Computed values

We ran OFR2 on Ta3V2N5 (P-6m2) and found that its DOS within ~0.2 eV of E_F is 0.090 states/eV per atom.